Calculated properties

formula; space group; system; method; remark; result
reaction Ru(CH3)Cp(CO)2* → RuCp(CO)2* + CH3* on Ru(0001) precovered with 7.5 NH per nm²; -; 1.59 nm² cell; r2SCAN+rVV10//rev-vdW-DF2; "the same calculation in rev-vdW-DF2 missed its lab check on clean surfaces' barriers; the layer has a lower arrangement that the search missed"; "forward barrier Ea,fwd, referenced to the adsorbed reactant 1.07 eV; apparent activation energy relative to the gas-phase reactant -1.71 eV; coverage-induced shift of the transition-state energy from its clean-surface value, both relative to the gas phase 1.20 eV"
In-Ga-Zn oxide (amorphous, 4:2:3 metal atomic ratio); -; O atom (of those within 4 Å) whose 1s level changes most at an O vacancy (charge +2); DFT-r2SCAN; "such values missed their lab check; a learned potential made the glass; some sites aren't minima in HSE06; some sites include a lasting rearrangement of the glass"; "unsigned ¹⁷O QCC (C_Q), avg. of 24 sites 3.42 MHz; minimum absolute nuclear quadrupole coupling constant C_Q of oxygen-17 among 24 sites 1.35 MHz; greatest magnitude of C_Q = e²qQ/h for ¹⁷O among 24 sites 5.88 MHz; 1σ dispersion in the magnitude of C_Q (e²qQ/h) for ¹⁷O over 24 sites 1.40 MHz; ⟨abs(C_Q)⟩ of ¹⁷O over 5 sites bonded to 2 In, 1 Ga and 1 Zn 2.19 MHz; ¹⁷O quadrupole coupling constant magnitude C_Q averaged over the 3 sites where the ¹⁷O bonds to 3 In 5.24 MHz"
the reaction SiH4* → SiH3* + H* on Si-terminated tetragonal WSi2(112) precovered with 4.0 N(CH3)2 per nm²; -; 1.24 nm² cell; r2SCAN+rVV10//rev-vdW-DF2; not checked against measurements; ΔEr (each adsorbed species calculated separately) -0.76 eV
polar orthorhombic (Pca21) HfO2 with La on 6.25% of the cation sites and compensating vacancies on 1.56% of the O sites; -; (111) film at +3% biaxial strain, one quasi-random Hf30La2O63 cell, uniform polarization reversal through the tetragonal structure; DFT-PBEsol; "not checked against measurements; probably an upper bound; the tetragonal structure is no minimum here, so the path may pass by others"; energy barrier for polarization reversal 37.1 meV per formula unit
wurtzite GaN; P63mc; Fe on Ga's site next to interstitial Li, charge +1, spin 5/2, about Cs symmetry, nucleus: Ga with 4 N at 1.94 to 1.95 Å, 3.19 Å from the atom with the most spin, mean of 2 alike, the lower in isotropic coupling's size of 2 such; DD-PBE0 on HSE06 geometries; -; "CQ(⁶⁹Ga) -4.96 MHz; atomic spin population (Voronoi partitioning) 0.010 electrons"
gas-phase dissociative electron attachment e⁻ + AsMe2Ph → AsMePh + CH3⁻; -; -; CCSD(T)//ωB97X-D3(BJ); not checked against measurements; reaction threshold energy from thermochemistry at 0 K 2.61 eV
lone tin adatom on monolayer MoSe₂; -; unreacted with the surface; rev-vdW-DF2; "the same calculation in r2SCAN+rVV10 missed its lab check; the program warned about an electronic state"; energy released on adsorbing a free atom from vacuum (positive if exothermic) 1.12 eV
reaction Ni(iPr-dad)2* → Ni(iPr-dad)* + iPr-dad* on Al/Ni-terminated NiAl(110) precovered with 0.6 iPr-dad per nm²; -; 1.64 nm² cell, iPr-dad: 1,4-diisopropyl-1,4-diazabutadiene; RPBE//rev-vdW-DF2; "the path may rise further; only an estimate, as no saddle converged; the reactant is unbound in this method, so this means little"; forward barrier Ea,fwd, referenced to the adsorbed reactant 2.29 eV